DFT results

Within r2SCAN+rVV10, cubic SrZrO3(100) with a tetragonal BaTiO3(100) overlayer is found to have a work of separation of 3.11 J/m², a shortest distance across of 1.89 Å and an interface dipole of 1.94 eV.
Within r2SCAN+rVV10, cubic MgSe2(110) with a cubic ZrO2(110) overlayer is found to have a work of separation of 1.33 J/m², a shortest distance across of 1.88 Å and an interface dipole of -1.80 eV.
triiron silicide (Fm-3m) was studied in r²SCAN, where its bulk modulus equals 176 GPa.
orthorhombic NiSi(001) on top of scheelite CaWO4(001) was studied in r2SCAN+rVV10 with HSE06 band edges (remark: this method failed a lab check: a barrier's change between two metals on one substrate), where its electron barrier equals 0.856 eV and its hole barrier equals 4.72 eV.
Within r2SCAN+rVV10, NaCl-type NaH(100) with a cubic CaO(100) overlayer is found to have a work of separation of 1.03 J/m², a shortest distance across of 2.39 Å and an interface dipole of -0.279 eV.
Within r2SCAN+rVV10, P-3m1 SiTe2(10-10) on P63mc AlN(10-10) (remark: this method failed a lab check: work of separation) is found to have a work of separation of 0.880 J/m².
tetragonal Ga2AsP(100) [zincblende (110)] with an orthorhombic SrHfO3(001) overlayer was studied in r2SCAN+rVV10, where its work of separation equals 1.29 J/m², its shortest distance across equals 1.92 Å and its interface dipole equals -1.22 eV.
P6/mmm ZrB2(0001) on P63mc AlN(0001)B, fit 2 was studied in r2SCAN+rVV10 (remark: this method failed a lab check: work of separation), where its work of separation equals 4.85 J/m².
Within r2SCAN+rVV10 with HSE06 band edges, hexagonal LiPd(10-11) on top of trigonal Rb2PtC2(10-10) (remark: this method failed a lab check: a barrier's change between two metals on one substrate) is found to have an electron barrier of 0.187 eV and a hole barrier of 1.30 eV.
EuSi2 on Si(110) was studied in r2SCAN with HSE06 band edges, where its electron barrier equals 0.590 eV and its hole barrier equals 0.529 eV.
Within r2SCAN+rVV10, β-TeO3(0001) with a trigonal MgBr2(0001) overlayer is found to have a work of separation of 0.214 J/m², a shortest distance across of 3.00 Å and an interface dipole of -0.867 eV.
the cubic CaO(100)/cubic Si(111) heterojunction, coincidence cell 3 was studied in r2SCAN+rVV10 with HSE06 band edges, where its valence offset (film less substrate) equals -3.71 eV and its conduction offset (film less substrate) equals 0.486 eV.
Within r2SCAN+rVV10, rhombohedral Sb(0001) with a cubic TiC(100) overlayer is found to have a work of separation of 0.673 J/m², a shortest distance across of 2.24 Å and a contact potential of 0.381 eV.
SrGe2As2 (P42mc) was studied in HSE, where its calculated band gap equals 0.54 eV.
hexagonal AlN(10-10) with a MAX-phase Ti2GaN(10-10) overlayer was studied in r2SCAN+rVV10, where its shortest distance across equals 1.98 Å and its interface dipole equals 0.206 eV.
Within r2SCAN+rVV10 with HSE06 band edges, the cubic RbF(100)/cubic CaS(100) heterojunction is found to have a valence offset (film less substrate) of -4.61 eV and a conduction offset (film less substrate) of -0.265 eV.
rhombohedral RbLaO2(10-14) with a cubic NaBr(100) overlayer was studied in r2SCAN+rVV10, where its work of separation equals 0.264 J/m², its shortest distance across equals 2.28 Å and its interface dipole equals 0.369 eV.
cubic C(110) with a cubic LiCl(100) overlayer, coincidence cell 4 was studied in r2SCAN+rVV10, where its shortest distance across equals 3.09 Å.
the Cu host with Zr solute at T = 500 K was studied in r²SCAN, where its free energy of segregation to grain boundaries equals -1.06 eV, its segregation energy at the deepest site equals -1.22 eV and its volume added per dissolved atom equals 11.8 Å³.
Within r²SCAN, LaNiC2 (Amm2) is found to have a shear modulus of 83 GPa and a Young's modulus of 207 GPa.
In0.5Ga0.5As/Al0.5Ga0.5As0.9375Sb0.0625 on AlAs(001) was studied in HSE06 + spin-orbit coupling, where its electron barrier from the first layer into the second equals 0.714 eV, its hole barrier from the first layer into the second equals 0.317 eV, its calculated first layer's gap equals 0.767 eV and its calculated second layer's gap equals 1.80 eV.
Within r2SCAN+rVV10, rhombohedral Al2O3(0001) with a WC-type MoP(0001) overlayer, coincidence cell 2 (remark: this method failed a lab check: work of separation) is found to have a work of separation of 1.82 J/m².
Within HSE06 with r2SCAN's spin-orbit shift, a bilayer with MoTe2 on top of WTe2 is found to have a calculated lower sheet's gap of 1.14 eV and a calculated upper sheet's gap of 1.37 eV.
F-43m InSb(100) on C2/m CuNbO3(110) was studied in r2SCAN+rVV10 with HSE06 band edges, where its valence offset (film less substrate) equals 1.95 eV and its conduction offset (film less substrate) equals -0.207 eV.
Within r2SCAN+rVV10, P63/mmc AuSn(0001) on Pnma MoO3(100) is found to have a shortest distance across of 2.10 Å and an interface dipole of -2.35 eV.
Within r2SCAN with HSE06 band edges, a NiAs contact to ZnS(110) (remark: this method failed a lab check: a barrier's change between two contacts on one III–V crystal; this method failed a lab check: a barrier's change between two nitrides or other such compounds on Si or Ge) is found to have an electron barrier of 1.58 eV and a hole barrier of 1.78 eV.
Within r2SCAN+rVV10, NaCl-type LiH(100) with a pyrite-type PdSb2(100) overlayer is found to have a shortest distance across of 2.96 Å and an interface dipole of 0.425 eV.
monolayer GaTe on VS2 was studied in r2SCAN+rVV10 with HSE06 band edges (remark: this method failed a lab check: a barrier's change between two contacts, against spectra), where its electron barrier equals 1.61 eV and its hole barrier equals 0.517 eV.
Within r2SCAN+rVV10, Fm-3m NaCl(100) on I-42d AgGaS2(110), fit 2 is found to have a work of separation of 0.311 J/m², a shortest distance across of 2.44 Å and an interface dipole of -1.15 eV.
P63/mmc TaS2(0001) on P4/mmm NbRu(110) was studied in r2SCAN+rVV10, where its shortest distance across equals 2.39 Å and its contact potential equals 1.71 eV.
Within r2SCAN+rVV10 with HSE06 band edges, the cubic SrO(100)/cubic ZrO2(111) heterojunction is found to have a valence offset (film less substrate) of 1.29 eV and a conduction offset (film less substrate) of 1.07 eV.
Within r²SCAN, Bi2Cd2O7 (Fd-3m) is found to have a volume of 13.9 Å³/atom.